First-principles data

Compound & Symmetry & Theory & Longitudinal speed of sound in a polycrystal [km/s] & Transverse speed of sound in a polycrystal [km/s] & Elastic Debye temperature [K] \\
\hline
AlGa5N5P & P1 & PET-OMat-S+D3(BJ) (machine-learned potential) & 7.182 & 4.150 & 589.4 \\